Task: estimate the HSE06 result for K₂AgSb (Cmcm).
Answer: computed smallest valence-to-conduction band separation at the same k-point 1.96 eV